wurtzite AlN co-doped with Zn (8.33% of cation sites) and Ti (8.33% of cation sites), (0001) layer under equibiaxial strain of -1%, one Al40Zn4Ti4N48 special quasi-random cell, domain-wall-free polarity inversion through the h-BN-like layered structure by HSE06 on r2SCAN+rVV10 geometries (remark: not checked against measurements) => switching barrier 427.6 meV per formula unit
interstitial H in amorphous In2O3 (in cells of 150 atoms), charge +1, hydroxyl O bonded to In at 2.12, 2.17 and 2.39 Å, next O at 2.12 Å from H by r2SCAN (remark: a learned potential made the glass; this method's wavenumbers just missed their lab check) => harmonic O-H stretch wavenumber 3621 cm-1, O-H bond length 0.972 Å, Bader charge of H 0.58 e
GaN, complex of manganese replacing gallium and tin replacing gallium, ground-state structure at each charge state q by DD-r2SCAN (remark: not checked against measurements) => lowest principal value of the elastic dipole (positive if it expands the crystal) (charge 0) 13.4 eV, middle principal value of the elastic dipole (positive if it expands the crystal) (charge 0) 13.6 eV, highest principal value of the elastic dipole (positive if it expands the crystal) (charge 0) 14.4 eV
amorphous ternary oxide containing indium and gallium in a mole ratio of 1 to 5, O atom (bonded to 3 Ga at 1.85 to 1.93 Å) (the lower in coupling of 2 such), non-defective cell, melt-quench realization 3 by r2SCAN with semicore states (remark: such values missed their lab check; a learned potential made the glass) => quadrupole coupling C_Q of ¹⁷O 6.23 MHz
diamond cubic Si [Fd-3m], Se on Si's site next to interstitial F, charge 0, spin 1/2, about Cs symmetry, nucleus: Si with 3 Si at 2.34 to 2.35 Å and 1 Se at 2.42 Å, with the most spin, mean of 2 alike by HSE06 (remark: probably depends on the cell's size; sensitive to the k-mesh; the isotropic part lacks core polarization) => principal ²⁹Si hyperfine value (smallest in size) 0.35 MHz, principal ²⁹Si hyperfine value (middle in size) 0.42 MHz, principal ²⁹Si hyperfine value (largest in size) -19.0 MHz
amorphous-phase ZnSnO3, reaction Sn-O + NH3 → Sn-NH2 + H-O of one molecule with one Sn-O bond, at a representative 2.04 Å Sn–O bond, with the attacked Sn coordinated by 6 O, and the leaving O by 2 Sn and 1 Zn at 127° and 128° to that bond by r2SCAN on r2SCAN+rVV10 geometries (remark: barely checked against measurements; a learned potential made the glass; other bonds change too; probably about 0.2 eV too low, to judge by coupled cluster on molecules; the search is unsure in glasses with a metal; includes the molecule's move from another atom, where it may react more easily; a higher saddle may lie on the way) => activation barrier (from the molecule's lowest state beside the bond) 1.18 eV
beta-Si3N4, complex of hafnium replacing silicon and a nitrogen vacancy, charge -2, spin 1/2, on the N site with 3 Si at a mean 1.74 Å, about Cs symmetry, nucleus: Si with 4 N at 1.68 to 1.75 Å, 3.29 Å from the atom with the most spin by r2SCAN on HSE06 geometries => net spin on the atom (in its Voronoi cell) 0.008 electrons
clean Pt(111) single-crystal surface, ordered monolayer of the phosphonic acid C6H7O3P (R-PO(OH)2 → RPO3H* + ½ H2, R = phenyl), 5 × 10¹⁴ molecules/cm², 2 per cell by r2SCAN+rVV10 on rev-vdW-DF2 geometries (remark: not checked against measurements) => work function of the uncoated surface 5.83 eV
SiO2(101) (α-cristobalite, single SiOH: 4.9 nm⁻²), C atom (in C6H13O3V; bonded to 3 H and C; C-C 1.49 Å; one of 2 alike) of the adsorbed product of the step O-VO(OiPr)2* + H → O-VO(OiPr)(OCMe2)* + H2 (earlier: VO(OiPr)3 binds at O-H and loses OiPr as iPrOH), adsorbed at a surface density of 0.61 × 10¹⁴ per cm² by r2SCAN on r2SCAN+rVV10 geometries (remark: the product may have lower forms; less sure, as electrons probably drifted into a level that the hole pulls down) => Bader charge of C (with the core hole, counting its charge) -1.14 e, adsorbate's gain of Bader electrons with the core hole (which overstates the charge transfer) 0.10
IrAl3 [P63/mmc], Na3As structure, under uniaxial tensile stress along [0001] by RPBE (remark: not checked against measurements) => engineering tensile strain at the peak stress 13.8 %
an extra Rh atom in amorphous ZrSiO4, charge 0, mean over cells by DD-PBE0 on r2SCAN geometries (remark: not checked against measurements; a learned potential made the glass) => barrier to migrate 10 Å from its lowest site 1.40 eV
a shorted capacitor of wurtzite Al0.67Sc0.33N (0001) between Ti-ended TiN(111) electrodes, 8 cation planes thick, ordered alloy with zigzag chains of the rarer cation, rock-salt TiN strained to fit the film, single domain, with Mg in place of all the outermost cations at its top interface, polarized away from the top interface by r2SCAN+rVV10 (remark: not checked against measurements; the electrode is strained by up to 5.6%) => out-of-plane polarization in the film's middle as a share of the bulk's 101 %
otherwise H-covered Ge(001) with a (2×1) reconstruction, reaction SiH3Cl(g) → SiH3* + Cl* (dissociative adsorption; SiH3 goes to the Ge atom and Cl to the Sn atom) at the two atoms of one dimer (bare Ge and bare Sn), in-plane supercell area 2.56 nm² by transition-state theory on HSE06-D3(BJ)//r2SCAN+rVV10 with a ωB97M-V cluster correction (remark: r2SCAN+rVV10 missed its lab check on barriers; a lower path may exist) => log10 of the rate of crossing the barrier in s⁻¹ (from the gas at 1 Torr, per free site, 300 °C) -0.5, log10 of the rate of crossing the barrier in s⁻¹ (from the gas at 1 Torr, per free site, 400 °C) -0.1, log10 of the rate of crossing the barrier in s⁻¹ (from the gas at 1 Torr, per free site, 500 °C) 0.2, log10 of the rate constant of crossing the barrier in s⁻¹ (from the adsorbed state, 300 °C) 5.2, log10 of the rate constant of crossing the barrier in s⁻¹ (from the adsorbed state, 400 °C) 6.3, log10 of the rate constant of crossing the barrier in s⁻¹ (from the adsorbed state, 500 °C) 7.1
gaseous PH2Br, name: bromophosphine by G0W0@ωB97X-D3(BJ)//ωB97X-D3(BJ) (remark: not checked against measurements) => binding energy of occupied level 6 (counted from the highest, with levels of like energy grouped) 20.5 eV, binding energy of occupied level 7 (counted from the highest, with levels of like energy grouped) 24.9 eV
InAlP2:Be (P-4m2, [Be] = 3.4×10²⁰ cm⁻³, 3.12% of Al sites), neutral dopants arranged periodically in an ordered alloy, fixed undoped r2SCAN cell, without spin-orbit interaction by TASK on r2SCAN geometries (remark: the same calculation in HSE06 missed its lab check; the band edge that is followed isn't the host's outermost in this method) => calculated change in the band gap (undoped host with as many holes in jellium) 0.016 eV
indium vacancy (V_In) close to the interface between amorphous HfO2 and amorphous In2O3, within non-crystalline In2O3, 3.0 Å from interface no. 1 by TASK (remark: one site in one model; a metastable level in HSE06; the glass itself may hold the carrier; includes a wider rearrangement of the stack; a broken-symmetry spin state; the same calculation in HSE06 missed its lab check) => transition level above valence band of amorphous In2O3 (+2/+1) 0.08 eV
AlN, strontium replacing aluminum, total magnetic moment 1 μB for q = 0 and 0 μB for q = -1 by HISS => mass-weighted displacement ΔQ between the charge states (0/-1) 2.08 amu^½ Å, largest displacement of an atom between the charge states (0/-1) 0.16 Å
Al(CH3) on Rh(100), slab cell with a surface area of 1.16 nm² by rev-vdW-DF2 (remark: not checked against measurements; at best metastable in rev-vdW-DF2; a forced packing, past saturation) => mean formation energy per adsorbate (11.2 per nm², against Al(s), CH4(g) and H2(g)) -1.18 eV, mean formation energy per adsorbate (12.0 per nm², against Al(s), CH4(g) and H2(g)) -0.85 eV
dissociation of adsorbed CoCl2 into adsorbed CoCl and Cl on Co/Si-terminated CoSi(100) at a preadsorbed Si coverage of 13.7 nm⁻², slab cell with a surface area of 1.17 nm² by optB88-vdW//rev-vdW-DF2 (remark: the same calculation in rev-vdW-DF2 missed its lab check on clean surfaces' barriers; it may split as it lands; the saddle has no imaginary mode on a rigid slab) => activation barrier from the adsorbed reactant 0.02 eV
GaP, molybdenum replacing gallium, charge -1, atom: Ga with 4 P at 2.36 to 2.37 Å, 3.8 Å from the defect by r2SCAN ΔSCF (remark: such values missed their lab check, which had only other elements; one k-point can split like atoms by about 0.3 eV) => core-level Ga 2p binding-energy shift (relative to the perfect crystal) -0.47 eV, initial-state part of the Ga 2p shift (relative to the perfect crystal) -0.36 eV, final-state (screening) part of the Ga 2p shift (relative to the perfect crystal) -0.11 eV
an O vacancy with added NH near the interface of SiO2 on Si0.5Ge0.5(001) strained to Si, 0.3 Å into the Si0.5Ge0.5 from interface 1 by HSE06 (remark: one site in one model) => net spin moment (charge state 0) 0.00 μB
amorphous In-Ga-Zn oxide (In:Ga:Zn = 2:1:1), Ga atom (bonded to 5 O; 3.44 Å from the defect) at interstitial H (charge -1; as H on metal; nearest metals In at 1.8 Å, In at 2.1 Å, In at 2.8 Å, Ga at 3.1 Å and In at 3.2 Å) by LAK on r2SCAN geometries (remark: such values missed their lab check; a learned potential made the glass; usually not the lowest form at this charge) => quadrupole coupling C_Q of ⁷¹Ga -12.3 MHz
sapphire (Al2O3), beryllium replacing aluminum, charge +1, spin 1, about C1 symmetry, nucleus: Be with 3 O at 1.58 to 1.60 Å, part of the defect, 2.8 Å from the atom with the most spin by PBEsol on HSE06 geometries => isotropic ⁹Be hyperfine coupling a 0.20 MHz, axial ⁹Be hyperfine coupling b (A∥ = a + 2b) -0.19 MHz, quadrupole coupling eQVzz/h of ⁹Be 2.04 MHz, net spin on the atom (in its Voronoi cell) -0.002 electrons
clean wurtzite ZnO(10-10), ordered monolayer of the carboxylic acid C3H6O2 (R-COOH → RCOO* + H*, R = ethyl, H* on a surface anion), 3.98 × 10¹⁴ molecules/cm², 2 per cell by r2SCAN+rVV10 on rev-vdW-DF2 geometries (remark: not checked against measurements) => reaction energy per molecule (from the uncoated surface and the gas, negative if favourable) -2.38 eV